First-principles data

Q: What does optB88-vdW//rev-vdW-DF2 give for the reaction between surface-bound SiCH3 and H that leaves CH4 and Si adsorbed on an IrSi(011) surface terminated by silicon (Miller indices for b < a < c) (remark: the same calculation in rev-vdW-DF2 missed its lab check)?
A: The activation barrier from the separately adsorbed reactants is 1.82 eV.

Q: What does r²SCAN give for P42/nmc-phase ZrO2 whose cation sites are 3.12% Ca and whose O sites are 1.56% vacant, the vacancies compensating the dopant (coherent with the (111) plane of the polar phase at 0% biaxial strain, in its own most stable orientation, one SQS supercell (Zr31CaO63)) (remark: the same calculation in r2SCAN+rVV10 missed its lab check)?
A: The mean static permittivity (at fixed strain) is 54.1, the static permittivity normal to the film (at fixed strain, with its fourfold axis at about 55° to the film's normal) is 52.1, the lowest principal static permittivity (at fixed strain) is 19.6, the middle principal static permittivity (at fixed strain) is 69.7 and the highest principal static permittivity (at fixed strain) is 72.9.

Task: estimate the PBE0-D3(BJ)//ωB97X-D3(BJ) result for dissociative electron capture by gaseous ZrBr3 to give ZrBr2 + Br⁻ (remark: not checked against measurements).
Answer: thermochemical threshold energy at 0 K 1.28 eV

Task: estimate the rev-vdW-DF2//r2SCAN+rVV10 result for the reaction pyrrole → C4H4N* + H* (by C-H scission, with the H going to the surface's N) on clean TiN(100) surface (lateral cell area: 1.16 nm²) (remark: r2SCAN+rVV10 missed its lab check on barriers; its electronic state is in doubt).
Answer: activation barrier (from the adsorbed state) 1.27 eV and transition-state energy (relative to the separated reactants) 0.61 eV

Q: What does ωB97M-V//ωB97X-D3(BJ) give for the gas-phase dissociative ionization e⁻ + Hf(EtCp)(NMe2) → Hf(EtCp) + NMe2⁺ + 2 e⁻ (remark: not checked against measurements; spin-contaminated; a ground state's spin is unsure; the ion is taken intact, though it has a lower isomer)?
A: The thermochemical threshold energy at 0 K is 12.69 eV.

Task: estimate the optB88-vdW//rev-vdW-DF2 result for the reaction Ru(cymene)(chd)* + O* → Ru(cyclo[C(CH(CH3)2)CHCHC(CH2)CHCH])(chd)* + OH* on Ru(0001) (chd: 1,3-cyclohexadiene, cymene: p-cymene) (remark: this method puts whole depositions too far uphill).
Answer: reaction energy (each species adsorbed separately) -1.92 eV

Task: estimate the r2SCAN + Boltzmann transport result for LaPd in Cmcm (remark: this method missed its lab check).
Answer: phonon-limited resistivity at 295 K (along a) 23.6 μΩ cm, phonon-limited resistivity at 295 K (along b) 30.5 μΩ cm, phonon-limited resistivity at 295 K (along c) 17.3 μΩ cm and phonon-limited resistivity at 295 K (averaged over directions) 22.5 μΩ cm

Task: estimate the r2SCAN+rVV10 result for GeH4 on a suspended single layer of MoS2 (coverage 0.72 × 10¹⁴ cm⁻², molecular state).
Answer: shortest nonbonded distance from adsorbate Ge to surface S 3.51 Å and largest change in Ge-H bond length on adsorption 0.003 Å

Q: What does harmonic transition-state theory on rev-vdW-DF2 give for the reaction cyclo[CCH2CH2CHCHCHCH2CH]* + O* → cyclo[CCCH2CH2CHCHCHCH2]* + OH* on Rh(211) (remark: this method missed its lab check on barriers)?
A: The log10 of the forward rate constant in s⁻¹ (200 °C, per site at unit coverages) is 4.4, the log10 of the forward rate constant in s⁻¹ (300 °C, per site at unit coverages) is 5.9, the log10 of the forward rate constant in s⁻¹ (400 °C, per site at unit coverages) is 7.0 and the log10 of the backward rate constant in s⁻¹ (300 °C, per site at unit coverages) is -0.4.

Task: estimate the ωB97M-V//ωB97X-D3(BJ) result for the gas-phase ion-pair formation e⁻ + c-C4H3F5 → C4H3F4⁺ (SMILES F[C]1CC(F)C1(F)F) + F⁻ + e⁻ (parent molecule: 1,1,2,2,3-pentafluorocyclobutane) (remark: not checked against measurements).
Answer: thermochemical threshold energy at 0 K 10.25 eV

Task: estimate the harmonic transition-state theory on RPBE//rev-vdW-DF2 result for the reaction SiHCH3* → CH3* + SiH* on Ni(111).
Answer: log10 of the forward rate constant in s⁻¹ (200 °C) -0.4, log10 of the forward rate constant in s⁻¹ (300 °C) 1.8, log10 of the forward rate constant in s⁻¹ (400 °C) 3.4 and log10 of the backward rate constant in s⁻¹ (300 °C, per site at unit coverages) 8.7

Q: What does HSE06 on r2SCAN geometries give for substitutional Mg on the Al site at the (11-20) prismatic stacking fault in AlN in No. 186 (1/2[1-101] shift, net charge -1 in units of the elementary charge) (remark: not checked against measurements)?
A: The segregation energy (on the site nearest the fault plane, negative if bound) is -0.237 eV.

Task: estimate the r2SCAN+rVV10 result for a C atom (in CH3; bonded to 3 H, and to In of the surface) of reacted GaMe3 (split into C2H6Ga (on P) and CH3 (on In)) on clean InP(110) surface (at a coverage of 0.68/nm²) (remark: other products may be lower).
Answer: bond length C-H 1.09 Å, bond length C-In (to the surface) 2.17 Å and height above the adsorbate-free surface's top heavy atom 1.7 Å

Task: estimate the r2SCAN + a Boltzmann size-effect model result for hexagonal VB2 ((10-10)-oriented single crystal, current in the (10-10) plane at 90° to [-12-10], completely diffuse boundary scattering at the surfaces) (remark: not checked against measurements; its bulk resistivity comes from a calculation that missed its lab check).
Answer: thin-film resistivity at 295 K (5 nm thick) 11.9 μΩ cm, thin-film resistivity at 295 K (10 nm thick) 9.21 μΩ cm and thin-film resistivity at 295 K (20 nm thick) 7.73 μΩ cm

Q: What does ωB97M-V/C-PCM//B3LYP-D4 give for the aqueous cleavage of the Ge-S bond of Ge(OH)3-SGeH3 (a cluster model of sulfur-passivated germanium) by acid hydrolysis with H3O⁺ (plus 3 explicit H2O, etchant conc. 1 M, proceeding associatively) (remark: this method missed its lab check; probably too high, as the hydronium must stay beside the bond)?
A: The Gibbs energy barrier at 25 °C (largest rise from the reactants or any minimum reached first) is 104.2 kJ/mol and the log10 of the Eyring rate per bond in s⁻¹ (25 °C, 1 mol/L of etchant) is -5.5.

Q: What does r2SCAN+rVV10 give for a single Ti adatom on Cu(111) under 1.5% of biaxial tension?
A: The distance to the nearest Cu atom (at the easiest hop's saddle) is 2.42 Å, the height above the clean surface's outermost atom (at the easiest hop's saddle) is 1.91 Å, the Bader charge (at the easiest hop's saddle) is 0.96 e and the magnitude of its Hirshfeld spin moment (at the easiest hop's saddle) is 1.90 μB.

Q: What does ωB97M-V//r2SCAN+rVV10 give for the reaction Mn(hfac)* + Cl* + Hhfac(g) → Mn(hfac)2* + HCl(g) at a top Mn atom (originally bonded to 5 Cl) on MnCl2(10-14) facet (lateral cell area of 1.58 nm²) (remark: not checked against measurements)?
A: The reaction energy of the ligand's uptake is -0.04 eV.

Task: estimate the r²SCAN result for wurtzite Al0.67Sc0.33N alloyed with Ga at 16.7% of the cation sites ((0001) thin film under +2% biaxial strain, one quasirandom Al24Sc16Ga8N48 supercell, monodomain state) (remark: the same calculation in r2SCAN+rVV10 missed its lab check).
Answer: piezoelectric constant d33,f of a clamped film (along its normal) 16.70 pm/V

Q: What does PW6B95-D3(BJ)//ωB97X-D3(BJ) give for the vapor-phase conversion of PtCl2(CO)2 into Pt(NH2)2Cl2(CO)2 via N2H4 oxidative addition (remark: the same calculation in ωB97M-V missed its lab check on transition metals' reaction enthalpies)?
A: The reaction enthalpy at 298 K is 81.3 kJ/mol.

Task: estimate the r2SCAN + T-matrix and Boltzmann transport result for interstitial Fe in ZnInGaO4 in R3m (ordered model, charge +3, 5 unpaired electrons, no free-carrier scattering, 1e20 defects/cm³) (remark: this method missed its lab check on dopants that give free carriers; the defect's scattering is probably a little low; leaves out scattering by the defect's spin or reorientation; the real, disordered material conducts heat much less well).
Answer: mean phonon-defect scattering rate from the force-constant change alone (0.5 THz) 0.055 ns⁻¹, mean phonon-defect scattering rate from the force-constant change alone (1 THz) 0.92 ns⁻¹, mean phonon-defect scattering rate from the force-constant change alone (1.5 THz) 6.4 ns⁻¹, mean phonon-defect scattering rate from the force-constant change alone (2 THz) 120 ns⁻¹, mean phonon-defect scattering rate from the force-constant change alone (3 THz) 140 ns⁻¹ and mean phonon-defect scattering rate from the force-constant change alone (4 THz) 160 ns⁻¹

Task: estimate the TASK result for a Si vacancy near the interface of HfO2 on Si(001) (1.7 Å into the Si from interface 1, the upper (001) face of Si against HfO2, at a site bonded to 4 Si) (remark: one site in one model; the carrier is trapped on other atoms nearby; not converged with the cell's size; the same calculation in HSE06 missed its lab check).
Answer: transition level above valence band of Si (-1/-2) 0.90 eV

Task: estimate the CCSD(T)//ωB97X-D3(BJ) result for the gas-phase dissociation BMe2(SMe) → BMe(SMe) + CH3 (remark: not checked against measurements).
Answer: bond dissociation energy at 0 K 4.30 eV

Q: What does r2SCAN+rVV10 give for ZrO2 (polar orthorhombic Pca2₁) doped with Gd on 6.25% of the cation sublattice and charge-balanced by vacancies on 1.56% of O sites (coherent with the (111) plane of the polar phase at 0% biaxial strain, in its own most stable orientation, one SQS supercell (Zr30Gd2O63))?
A: The volume per cation site is 34.46 Å³ and the mean in-plane stress (positive if tensile) is 0.6 GPa.

Q: What does RPBE//r2SCAN+rVV10 give for the reaction Zn* + 2 F* + 2 HCl(g) → Zn vacancy + ZnCl2(g) + 2 HF(g) at a top Zn atom (originally bonded to 4 F and 1 O) on fluorinated ZnO(10-10) in the wurtzite structure, 11.9×10¹⁴ F/cm² (lateral cell area of 1.34 nm²) (remark: r2SCAN+rVV10 missed its lab check on which materials etch; the surface is metastable, as it has a lower form)?
A: The overall reaction energy per atom removed is 0.19 eV.

Task: estimate the a collision-limit estimate on ωB97M-V//PBE0-D3(BJ) result for the gas-phase reaction BPhCl2 → BCl2 + Ph (remark: not checked against measurements).
Answer: log10 of an upper bound on the high-pressure rate constant in s⁻¹ (200 °C) -36.2, log10 of an upper bound on the high-pressure rate constant in s⁻¹ (300 °C) -26.4 and log10 of an upper bound on the high-pressure rate constant in s⁻¹ (400 °C) -19.6

Task: estimate the LAK on r2SCAN geometries result for an O atom (neighbours Ga at 1.86 Å (which has 3 O), In at 2.05 Å (6 O), In at 2.26 Å (6 O); 3.06 Å from the defect) at an O vacancy holding two H (charge +1; as H2; the missing O was bonded to 2 In, 1 Ga and 1 Zn; nearest metals Ga at 2.0 Å, Zn at 2.6 Å, In at 2.8 Å, In at 3.1 Å and In at 3.6 Å) in amorphous In-Ga-Zn oxide (In:Ga:Zn = 3:2:1) (remark: a learned potential made the glass; it may ionize in a larger cell; this form is never the stable one in HSE06).
Answer: net s spin on the atom (in its PAW sphere) 0.008 electrons and net p spin on the atom (in its PAW sphere) 0.051 electrons

Task: estimate the LC-ωPBE-D3(BJ)/SMD//B3LYP-D4 with no outer waters result for the aqueous conversion of [Ti(H2O)7]⁴⁺ (capped trigonal prismatic, singlet) to [Ti(H2O)8]⁴⁺ (square antiprismatic, singlet) (any H2O consumed or released counted as liquid water) (remark: not checked against measurements).
Answer: standard Gibbs energy change at 25 °C 13.3 kJ/mol

Task: estimate the LAK on r2SCAN geometries result for an O atom (bonded to 3 In and 1 Zn at 2.11 to 2.19 Å) in amorphous In-Ga-Zn oxide (In:Ga:Zn = 4:1:1) (defect-free, quenched sample 3) (remark: such values missed their lab check; a learned potential made the glass).
Answer: quadrupole coupling C_Q of ¹⁷O 0.98 MHz

Task: estimate the ωB97M-V//r2SCAN+rVV10 result for the reaction O-H* + O-InMe2* → (O)2InMe* + CH4 (later ligand exchange; following O-H* + InMe3 → O-InMe2* + CH4; the grafted In is bonded to one O of the surface) on amorphous SiO2 with 4.1 OH per nm² (1.45 nm² cell) (remark: not checked against measurements; one patch of a glass that a learned potential made).
Answer: reaction energy (to the separated products) -0.12 eV and reaction energy (to the adsorbed products, before desorption) 0.02 eV

Task: estimate the DD-PBE0 on r2SCAN geometries result for an extra Cu atom in hydrogenated amorphous carbon (a-C:H) with 36% H (charge -1, Fermi level at mid-gap, mean over cells' lowest sites) (remark: not checked against measurements; the glass is a bond-switching model; the glass settled further in some cells).
Answer: solution energy (against a free Cu atom) -0.22 eV

Task: estimate the B2GP-PLYP-D3(BJ)//ωB97X-D3(BJ) result for the gas-phase dissociative electron attachment e⁻ + Ir(SiH3)(CO)4 → Ir(CO)4 + SiH3⁻ (remark: not checked against measurements).
Answer: thermochemical threshold energy at 0 K 1.86 eV

Task: estimate the ωB97M-V//r2SCAN+rVV10 result for GaMe3 adsorbed on Si(111), with one CH3 on each top Si atom (coverage 0.87 × 10¹⁴ cm⁻², molecular state) (remark: not checked against measurements).
Answer: adsorption energy (negative if bound) -0.47 eV